DFT results

Q: What does PET-OMat-S (machine-learned potential) give for NbHf₅B₄ (P4/m)?
A: The atomic volume is 14.3 A^3/atom.

Q: What does r²SCAN give for Bi on the Sn site (Bi_Sn) in Sn₂Ag₄Se₅ (C2/m) (substitution level 1/6)?
A: The lattice parameter along the a axis is 7.310 angstrom, the lattice constant b is 4.222 angstrom, the c is 18.39 angstrom, the mean dopant–neighbour distance over the 6 closest atoms is 2.971 angstrom and the change in average atomic volume is 1.111 %.

Q: What does r2SCAN+rVV10 give for a neutral S monovacancy (V_S) (site 2 of 2) in Mo₃TiS₂Se₆ (P3m1) (48-atom supercell, elemental reference states)?
A: The ΔE_f is 3.72 eV.

Task: estimate the SOGGA result for CuB₂C₈N₈ (C2/m).
Answer: largest local spin magnetic moment μ_spin 0.663 Bohr magnetons

Task: estimate the TM result for cassiterite (SnO₂).
Answer: calculated largest energy gap near the Fermi level 1.272 eV and calculated occupied-unoccupied gap 1.272 eV
Experimentally, it has a band gap of 3.6 eV (tetragonal).

Task: estimate the HSE result for a (110)-oriented surface of Ag₇Pt₃ (Pmm2) (4.6-Å-thick slab) (remark: doubtful).
Answer: near-Fermi-level density of states (DOS, window half-width ≈ 0.2 eV) 0.371 states/eV per atom

Q: What does r²SCAN give for neutral Mg on the Cu site (Mg_Cu) in CuRhMg₂Ba₄ (P-6m2) (32 atoms per supercell)?
A: The avg. 1NN radial relaxation around the defect (+ outward, − inward) is 0.297 angstrom and the largest displacement of a host atom is 0.297 angstrom.

Task: estimate the GGA-PBEsol result for a thin (001)-oriented layer of La₅Mg₆Sr (~8 Å slab cut parallel to the {110} planes of the cubic parent structure).
Answer: calculated VBM–CBM gap 0.00 eV